First-principles data

| formula | space group | theory | formation energy [eV/atom] |
|---|---|---|---|
| IrAgCu2 | P4/mmm | r2SCAN | 0.17 |